monoclinic CsKHfSe3 [C2/c] | r2SCAN+rVV10 | ⟨V_Bader⟩(Cs): 40.9 Å³ | ⟨V_Bader⟩(K): 22.2 Å³ | ⟨V_Bader⟩(Hf): 14.9 Å³ | ⟨V_Bader⟩(Se): 42.1 Å³
orthorhombic TmAu3 [Pmmn] | DFT (r2SCAN) | ⟨V_Bader⟩(Tm): 13.7 Å³ | ⟨V_Bader⟩(Au): 21.0 Å³
tetragonal CuAl3 [P42/n] | DFT (r2SCAN) | ⟨V_Bader⟩(Cu): 24.9 Å³ | ⟨V_Bader⟩(Al): 11.6 Å³
monoclinic Rb3USe4 [P2/c] | r2SCAN+rVV10 | ⟨V_Bader⟩(Rb): 29.8 Å³ | ⟨V_Bader⟩(U): 20.3 Å³ | ⟨V_Bader⟩(Se): 41.4 Å³
tetragonal MgCuAg2 [I-4m2] | DFT (r2SCAN) | ⟨V_Bader⟩(Mg): 5.8 Å³ | ⟨V_Bader⟩(Cu): 16.4 Å³ | ⟨V_Bader⟩(Ag): 20.8 Å³
C22H30N12NiO8 [P-1] | r2SCAN+rVV10 | ⟨V_Bader⟩(Ni): 8.8 Å³ | ⟨V_Bader⟩(C): 8.9 Å³ | ⟨V_Bader⟩(O): 17.4 Å³ | ⟨V_Bader⟩(N): 12.3 Å³ | ⟨V_Bader⟩(H): 5.0 Å³
C8H12N2NiO4S [Pmc21] | r2SCAN+rVV10 | ⟨V_Bader⟩(N): 11.5 Å³ | ⟨V_Bader⟩(H): 5.5 Å³ | ⟨V_Bader⟩(Ni): 9.3 Å³ | ⟨V_Bader⟩(C): 10.3 Å³ | ⟨V_Bader⟩(O): 14.4 Å³ | ⟨V_Bader⟩(S): 3.5 Å³
monoclinic CuAgAu3 [C2/m] | DFT (r2SCAN) | ⟨V_Bader⟩(Cu): 11.7 Å³ | ⟨V_Bader⟩(Ag): 15.3 Å³ | ⟨V_Bader⟩(Au): 18.6 Å³
orthorhombic LiAc2HS3 [Immm] | DFT (r2SCAN) | ⟨V_Bader⟩(Li): 3.2 Å³ | ⟨V_Bader⟩(Ac): 24.0 Å³ | ⟨V_Bader⟩(H): 12.4 Å³ | ⟨V_Bader⟩(S): 28.9 Å³
Zr2Te3 [C2/c] | r2SCAN+rVV10 | ⟨V_Bader⟩(Zr): 15.7 Å³ | ⟨V_Bader⟩(Te): 36.3 Å³
LaCeCd2As2O2 [P4mm] | DFT (r2SCAN) | ⟨V_Bader⟩(La): 20.3 Å³ | ⟨V_Bader⟩(Ce): 19.7 Å³ | ⟨V_Bader⟩(Cd): 19.4 Å³ | ⟨V_Bader⟩(As): 29.1 Å³ | ⟨V_Bader⟩(O): 13.5 Å³
trigonal Mg6Sn2Ge [P-3m1] | DFT (r2SCAN) | ⟨V_Bader⟩(Mg): 7.9 Å³ | ⟨V_Bader⟩(Sn): 59.1 Å³ | ⟨V_Bader⟩(Ge): 53.5 Å³
tetragonal YAuIn5 [P4/mmm] | DFT (r2SCAN) | ⟨V_Bader⟩(Y): 17.3 Å³ | ⟨V_Bader⟩(Au): 25.4 Å³ | ⟨V_Bader⟩(In): 25.6 Å³
cubic Ca8N4S [F-43m] | DFT (r2SCAN) | ⟨V_Bader⟩(Ca): 16.2 Å³ | ⟨V_Bader⟩(N): 24.2 Å³ | ⟨V_Bader⟩(S): 42.0 Å³
tetragonal RbBiCu2F8 [I422] | r2SCAN+U | ⟨V_Bader⟩(Rb): 23.2 Å³ | ⟨V_Bader⟩(Bi): 15.9 Å³ | ⟨V_Bader⟩(Cu): 11.5 Å³ | ⟨V_Bader⟩(F): 14.5 Å³
monoclinic La6As2TeSe3 [C2/m] | r2SCAN+rVV10 | ⟨V_Bader⟩(La): 23.6 Å³ | ⟨V_Bader⟩(As): 35.3 Å³ | ⟨V_Bader⟩(Te): 40.0 Å³ | ⟨V_Bader⟩(Se): 33.9 Å³